Calculated properties

When hexagonal Hf4CuInN2 (P-6m2) is calculated with r2SCAN meta-GGA, the first-neighbor distance r(Hf–N) is 2.24 Å, the first-neighbor distance r(Hf–Cu) is 2.78 Å and the first-neighbor distance r(Hf–In) is 3.08 Å.
We ran r2SCAN meta-GGA on cubic MgZr3N (Pm-3m) and found that its volume-normalized absorption cross section of a small nanosphere in water (400–700 nm) is 15 μm²/μm³ and its volume-normalized absorption cross section of a small nanosphere in water (700–1350 nm) is 5.5 μm²/μm³.
When monoclinic CdPb2O2At2 (C2/m) is calculated with r2SCAN+rVV10, the density of states effective mass of holes is 1.5 m0, the hole effective density of states (Nv) at 300 K is 4.6e+19 per cm³ and the E(VB) − E(VB−1) is 0.12 eV.
When rhombohedral Rb2LiPbF6 (R-3m) is calculated with r2SCAN meta-GGA, the volume per atom is 17.7 Å³/atom.